{"compound": "m-hafnium oxide", "system": "B interstitial, total magnetic moment 1 μB for q = +2 and 0 μB for q = +1, metastable configuration at q = +2", "method": "DD-r2SCAN", "remark": "one charge is never the lowest (negative U); such values missed their lab check", "vertical emission energy if radiative (electron capture at charge +2) [eV]": 1.56, "vertical photoionization energy (electron release from charge +1) [eV]": 4.49}